La-substituted m-phase Hf₀.₅Zr₀.₅O₂ (P21/c) with a La cation fraction of 6.25% and a compensating O-vacancy fraction of 1.56%, Hf₁₅Zr₁₅La₂O₆₃ SQS supercell, one configuration, matched to the polar phase's (111) plane at +3% biaxial strain, own lowest-energy orientation by r2SCAN+rVV10 → mean qB(La) 2.14 e, mean qB(Hf) 2.72 e, mean qB(Zr) 2.67 e, mean qB(O) -1.35 e